Simulation summary

rev-vdW-DF2 gives the reaction PtCl2(CO)2* → PtCl2(CO)* + CO* on Si-terminated PtSi(011) (axes b < a < c) precovered with 17.7 Pt per nm² (slab area 1.58 × 10⁻¹⁴ cm² per cell) (remark: the surface itself rearranges) a d(Pt–C) at the transition state for the bond being cleaved of 2.31 Å, a ν_imag of the transition state (magnitude, slab frozen) of 135 1/cm, a net Bader charge of the adsorbate at the transition state of -0.47 e and a ΔZPE‡ (forward) of -0.01 eV.